Calculated properties

At the SCAN level, cubic Fe3PdP [No. 221] shows an E_form of 0.32 eV/atom. According to PET-OMAD-S (machine-learned potential), tetragonal MgZn4Te5 [No. 82] has a lowest zone-centre optic mode frequency (negative when imaginary) of 57.58 cm^-1.